Calculated properties

rhombohedral ordered Cd$_{0.8}$Mg$_{0.2}$Te (space group R$\bar{3}$m, No. 166) by PBEsol -> E$_{form}$ -0.36 eV atom⁻¹